{"compound": "hydroxylated α-cristobalite SiO2(101) with 4.9 single silanols per nm²", "system": "reaction O-SiMe3* + AlMe2(OiPr) → O-AlMe(OiPr)* + SiMe4 (inhibitor's displacement; following O-H* + SiMe3(NMe2) → O-SiMe3* + HNMe2; the grafted Si is bonded to one O of the surface), lateral cell area of 1.63 nm²", "method": "r²SCAN+rVV10", "net Bader charge of the reacting O atom at the saddle point [e]": -1.68, "net Bader charge of the reacting Si atom at the saddle point [e]": 2.80, "net Bader charge of the reacting Al atom at the saddle point [e]": 2.48, "net Bader charge of the reacting C atom at the saddle point [e]": -0.73}